HISS gives Sn(Ti) in anatase titanium dioxide (I4_1/amd, #141) (total spin moment of 1 μB in the +1 charge state and 0 μB in the 0 charge state) (remark: such barriers missed their lab check, and real ones can be far lower) a classical capture barrier from the configuration-coordinate curves (electron capture at charge +1) of 0.62 eV and a Marcus capture barrier (electron capture at charge +1) of 0.59 eV. r²SCAN predicts that an O atom (bonded to 1 In and 2 Ga; 3.71 Å from the defect) at an O vacancy holding two H (charge 0; as two H on metals; the missing O was bonded to 1 In, 2 Ga and 1 Zn; nearest metals Ga at 1.7 Å, Zn at 1.8 Å, In at 2.2 Å, Ga at 3.1 Å and In at 3.7 Å) in amorphous In-Ga-Zn oxide (In:Ga:Zn = 2:1:1) (remark: not checked against measurements; a learned potential made the glass; with the core hole its sign may differ) has an initial-state O 1s binding-energy shift (relative to its element's mean in the defect-free film) of -0.12 eV and an initial-state O 1s binding-energy shift (relative to the same atom without the defect) of 0.21 eV. rev-vdW-DF2 gives the band of the O-H stretch of OH bonded to Si (one mode per cell) at the reacting site after the step O-SiMe3* + MoO2Cl2 → O-MoO2Cl* + SiMe3Cl (earlier: SiMe3(NMe2) binds at O-H and loses NMe2 as HNMe2) on SiO2(101) (α-cristobalite, 4.9 single silanols/nm²) (simulation cell of 1.6 nm²) (remark: the product may have lower forms) a mean length of the stretching bonds of 0.971 Å. optB88-vdW//rev-vdW-DF2 gives Si(CH3)3(OH)* → Si(CH3)3* + OH* on W(110) (remark: the same calculation in rev-vdW-DF2 missed its lab check) an activation barrier from the adsorbed reactant of 0.72 eV and an energy of the transition state relative to the gas-phase reactant of -0.41 eV.